DFT results

1. tetragonal Th2Ge in I4/mcm: r2SCAN calculated band gap 0.00 eV